According to r2SCAN, MgNi2In4 (R-3m) has a plasma frequency of 5.79 eV, a rms Fermi velocity of 7.52 ×10⁵ m/s, a resistivity times mean free path of 11.8 ×10⁻¹⁶ Ω m², a lowest plasma frequency of 3.84 eV, a highest plasma frequency of 6.54 eV and a resistivity times mean free path along best axis of 9.53 ×10⁻¹⁶ Ω m².